Q: What does DFT (PBEsol) give for Ag2CuRu [I-4m2]?
A: The density of states within about 0.2 eV of the Fermi energy is 1.102 states/eV per atom, the mean Fermi velocity ⟨v_F⟩ is 1.863 10⁵ m/s, the degree of spin polarisation around E_F is -46.20 %, the shear modulus (VRH average) is 43.90 GPa, the polycrystalline Young's modulus (Hill) is 120.3 GPa and the maximum site-projected spin moment is 1.022 Bohr magnetons.

Task: estimate the r2SCAN meta-GGA result for W2VSi6 [Fmmm].
Answer: density of states within about 0.2 eV of the Fermi energy 0.296 states/eV per atom

Task: estimate the HSE06 hybrid DFT result for T′-phase lanthanum cuprate (-2.25% biaxial strain in the (100) plane).
Answer: density of states within about 0.2 eV of the Fermi energy 0.086 states/eV per atom, elastic strain energy 10.07 meV/atom and average in-plane normal stress (+ tensile, − compressive) -5.064 GPa

Q: What does HSE06 hybrid DFT give for Mo2Ru3Al2Rh [Amm2]?
A: The density of states within about 0.2 eV of the Fermi energy is 0.371 states/eV per atom.

Q: What does r2SCAN+SOC give for HfNb2CN2 [Immm] (on the lattice of HfZr2CN2)?
A: The density of states within about 0.2 eV of the Fermi energy is 0.315 states/eV per atom.

Task: estimate the HISS result for Li5AuCu4 [Cmmm].
Answer: density of states within about 0.2 eV of the Fermi energy 0.248 states/eV per atom

Task: estimate the HSE06 hybrid DFT result for Zr3Ta3SiAs2 [P-62m].
Answer: density of states within about 0.2 eV of the Fermi energy 0.850 states/eV per atom

Task: estimate the DFT-LDA result for LaCuO [P4/nmm] (on the lattice of LaAuO).
Answer: density of states within about 0.2 eV of the Fermi energy 0.212 states/eV per atom

Q: What does HSE06 hybrid DFT give for Au [Fm-3m] (+1.5% uniaxial strain along [111], other dimensions held)?
A: The density of states within about 0.2 eV of the Fermi energy is 0.237 states/eV per atom, the mean Fermi velocity ⟨v_F⟩ is 16.26 10⁵ m/s, the elastic strain energy is 2.732 meV/atom and the longitudinal stress in uniaxial tension (+) or compression (−) is 2.838 GPa.

Q: What does HSE06 hybrid DFT give for Ga2AsSb [P4/nmm] (on the lattice of In2AsSb)?
A: The density of states within about 0.2 eV of the Fermi energy is 0.320 states/eV per atom.

Task: estimate the r2SCAN meta-GGA result for HfTiZn2 [Fm-3m].
Answer: density of states within about 0.2 eV of the Fermi energy 0.325 states/eV per atom, mean Fermi velocity ⟨v_F⟩ 2.879 10⁵ m/s, isotropically averaged Drude plasma energy 2.258 eV and ⟨ρλ⟩ (orientational average) 36.63 10⁻¹⁶ Ω m²

Task: estimate the r2SCAN+D3(BJ) result for Cu2Ga3 [P-3m1] (+1.5% uniaxial strain along [0001]).
Answer: density of states within about 0.2 eV of the Fermi energy 0.344 states/eV per atom

Task: estimate the r2SCAN+rVV10 result for rock-salt titanium carbide (-0.75% uniaxial strain along [001]).
Answer: density of states within about 0.2 eV of the Fermi energy 0.127 states/eV per atom, isotropically averaged Drude plasma energy 3.819 eV, Drude plasma frequency for light polarized in the basal plane 3.828 eV, unscreened plasma frequency along c 3.802 eV, ⟨ρλ⟩ (orientational average) 23.35 10⁻¹⁶ Ω m² and product of resistivity and electron mean free path in the ab plane 23.28 10⁻¹⁶ Ω m²

Task: estimate the DFT-LDA result for CsNaMoCl6 [P312] (+1.2% biaxial strain in the (0001) plane).
Answer: density of states within about 0.2 eV of the Fermi energy 0.828 states/eV per atom, degree of spin polarisation around E_F 100 % and maximum site-projected spin moment 1.819 Bohr magnetons

Q: What does DFT (PBEsol) give for WTiN [C2/m]?
A: The density of states within about 0.2 eV of the Fermi energy is 0.641 states/eV per atom, the isotropically averaged Drude plasma energy is 3.385 eV and the ⟨ρλ⟩ (orientational average) is 12.86 10⁻¹⁶ Ω m².

Q: What does optPBE-vdW give for ReSSe [C2/m]?
A: The density of states within about 0.2 eV of the Fermi energy is 0.784 states/eV per atom, the shear modulus (VRH average) is 27.25 GPa, the polycrystalline Young's modulus (Hill) is 66.43 GPa and the ν_H is 0.219.

Q: What does LDA (VWN) give for WNi4 [I4/mmm]?
A: The density of states within about 0.2 eV of the Fermi energy is 1.609 states/eV per atom, the degree of spin polarisation around E_F is -46.58 % and the maximum site-projected spin moment is 0.416 Bohr magnetons.

Q: What does r2SCAN meta-GGA give for HfPt2Cu [I4/mmm]?
A: The density of states within about 0.2 eV of the Fermi energy is 0.345 states/eV per atom, the mean Fermi velocity ⟨v_F⟩ is 6.146 10⁵ m/s, the isotropically averaged Drude plasma energy is 5.045 eV, the Drude plasma frequency for light polarized in the basal plane is 4.170 eV, the unscreened plasma frequency along c is 6.450 eV and the ⟨ρλ⟩ (orientational average) is 13.50 10⁻¹⁶ Ω m².

Task: estimate the DFT (PBEsol) result for Ti2AuZn [I4/mmm] (on the lattice of Ti2PdZn).
Answer: density of states within about 0.2 eV of the Fermi energy 1.021 states/eV per atom, mean Fermi velocity ⟨v_F⟩ 4.168 10⁵ m/s, isotropically averaged Drude plasma energy 5.990 eV, Drude plasma frequency for light polarized in the basal plane 6.551 eV, unscreened plasma frequency along c 4.671 eV and ⟨ρλ⟩ (orientational average) 6.578 10⁻¹⁶ Ω m²

Task: estimate the PBEsol+SOC result for MgGeN2 [P63/mmc] (on the lattice of FeGeN2).
Answer: density of states within about 0.2 eV of the Fermi energy 0.622 states/eV per atom

Q: What does HSE06 hybrid DFT give for SrPdGe3 [I4mm] (at 5 GPa) (remark: doubtful)?
A: The density of states within about 0.2 eV of the Fermi energy is 0.295 states/eV per atom.

Q: What does HSE06 hybrid DFT give for RhIn2 [Cmc21] (+3% uniaxial strain along [001])?
A: The density of states within about 0.2 eV of the Fermi energy is 0.273 states/eV per atom, the elastic strain energy is 3.948 meV/atom and the longitudinal stress in uniaxial tension (+) or compression (−) is 1.936 GPa.

Task: estimate the LDA (VWN) result for ScZrRuPt [F-43m].
Answer: density of states within about 0.2 eV of the Fermi energy 0.748 states/eV per atom and mean Fermi velocity ⟨v_F⟩ 4.486 10⁵ m/s

Task: estimate the DFT (PBEsol) result for Pt6In2N [Fm-3m].
Answer: density of states within about 0.2 eV of the Fermi energy 0.658 states/eV per atom